NbTi₂Mo [Fm3̄m] was studied in HSE06, where its theoretical electronic band gap equals 0.00 eV. Within vdW-DF2, gamma-Mg₂GeO₄ (+3% uniaxial strain along [001], other dimensions held) is found to have a theoretical electronic band gap of 2.46 eV. In the lab, Mg2GeO4 (spinel, Fd-3m) shows an optical gap of 5.1 eV (film, spectroscopic ellipsometry). Within LDA, NiGaO₃ [P6₃/mmc] (+1% biaxial strain in the (11-20) plane, other dimensions held) is found to have a theoretical electronic band gap of 0.00 eV. Within HISS, ordered In₀.₂₅Al₀.₇₅Sb₀.₅As₀.₅ [Amm2] is found to have a theoretical electronic band gap of 1.24 eV. Within HSE06, Ti₂V₂Au [I4/mmm] is found to have a theoretical electronic band gap of 0.00 eV. Within DD-RSH-CAM, MgAgCl₃ [R3̄] is found to have a theoretical electronic band gap of 6.35 eV. Within r2SCAN, Mg₂RuH₆ [Fm3̄m] is found to have a theoretical electronic band gap of 3.51 eV. t-HfO₂ (+3.6% shear strain between [001] and [110]) was studied in HSE06, where its theoretical electronic band gap equals 6.38 eV. When unstrained HfO2 (monoclinic, P21/c) is measured, the band gap is 5.7 eV. Within HSE12, ZrIrBi [F4̄3m] is found to have a theoretical electronic band gap of 1.13 eV. CsBaN₃O₆ [R3] was studied in HSE06, where its theoretical electronic band gap equals 4.37 eV. Within MS-PBEl, WPt [P4/nmm] is found to have a theoretical electronic band gap of 0.00 eV. Sb₂SO₆ [C2/c] (-0.75% biaxial strain in the (010) plane) was studied in PBE0-1/3, where its theoretical electronic band gap equals 5.69 eV.